Computed values

| Formula | Space group | Method | Calculated smallest direct gap [eV] |
|---|---|---|---|
| Rb2NaRhF6 | Fm-3m | LDA | 1.922 |